Computed values

- oxygen vacancy in low-density amorphous InGaZnO4 (4.75 g/cm³): r2SCAN (remark: a learned potential made the glass; not checked against measurements) σ_Em,LR over samples, from the deepest site, q = +2 0.19 eV
- H at an interstitial site in amorphous In-Ga-Zn oxide (In:Ga:Zn = 1:3:6 at. ratio): HISS (remark: a learned potential made the glass; the activation energy is too high, to judge by measurements) σ_Em,LR over samples, from the deepest site, q = +1 0.11 eV